1. lead metagermanate (C2/m, monoclinic), (0 0 1)-oriented surface, 20.1 Å film: DFT (LDA) CBM depth below vacuum 4.50 eV
2. MgZr₂TiBi₂ (Immm, orthorhombic), (1 0 0)-oriented surface, 6.3 Å film: DFT (PBE) γ_surf 0.94 J/m2
3. CoCu₂ (P3̄m1, trigonal), (112̄0)-oriented surface, 5.0 Å film: DFT (PBEsol) γ_surf 2.17 J/m2
4. NaLaNi₂O₄ (Amm2, orthorhombic), (0 1 0)-oriented surface, 3.6 Å film: DFT (PBE) γ_surf 0.54 J/m2
5. Heusler MnCo₂Sb (Fm3̄m, cubic), (1 1 0)-oriented surface, 6.3 Å film: r2SCAN+rVV10 computed band gap 0.00 eV
6. ordered Si₀.₅Sn₀.₅ (Imm2, orthorhombic): DFT (PBE) (remark: doubtful: it includes the strain energy of another functional's geometry) formation energy per atom 0.17 eV/atom
7. RuGe (Pm3̄m, cubic): DFT (PBE) unit-cell edge length a 3.035 angstrom
8. silicon(IV) sulfide (Pa3̄, cubic): DFT (PBEsol) unit-cell edge length a 5.691 angstrom, calculated density 3.322 g/cc, average nearest-neighbour interatomic distance 2.328 angstrom, closest atom–atom distance 2.328 angstrom; vs measured: SiS2 (orthorhombic, Ibam): density 2.02 g/cm³
9. PtNiGe₂ (Pmc2₁, orthorhombic), (0 1 0)-oriented surface, 12.1 Å film: DFT (r2SCAN) computed band gap 0.00 eV
10. wurtzite InSb (P63mc), (11-20) surface, 4.6 Å film: revTPSS valence band maximum below the vacuum level 5.06 eV; vs measured: InSb (F-43m): ionisation energy 4.8 eV (photoemission threshold)
11. CrPAs (C2/m): DFT (PBEsol) unit-cell edge length a 8.427 angstrom, unit-cell parameter b 3.076 angstrom, c lattice constant 7.163 angstrom, calculated density 6.532 g/cc, average nearest-neighbour interatomic distance 2.347 angstrom, β (conventional cell) 120.1 deg
12. SrEuSi₃Ge (Imm2, orthorhombic): DFT (PBEsol) electronic density of states near the Fermi level (within about 0.4 eV) 1.083 states/eV per atom, spin polarization P close to the Fermi level 74.17 %, largest single-site spin moment (m_max) 6.488 μB, energy relative to the composition-weighted average of SrEuGe₄ and SrEuSi₄ in their I4̄m2 forms 12.49 meV per atom